Calculated properties

Compound  Symmetry  Case  Method  Result
InGaN2  P3m1  -3% axial strain along [0001] at fixed cross-section  r2SCAN meta-GGA  mean nearest-neighbor separation 1.977 angstrom; shortest Ga–neighbor distance in the first coordination shell 1.902 angstrom; maximum first-shell bond length around gallium 2.016 angstrom
In2Ga2PSb3  P3m1  +1.6% uniaxial strain along [0001], other dimensions held  DFT (PBEsol)  total energy per atom referenced to zero strain 2.451 meV/atom; uniaxial normal stress (compression negative) 1.644 GPa
BaAgSn3  I4mm  -  DFT (PBEsol)  V/N 28.0 A^3/atom
LiY4Zn2Al  R-3m  -  SG4  electronic DOS in a window of about ±0.2 eV centered on the Fermi energy 1.014 states/eV per atom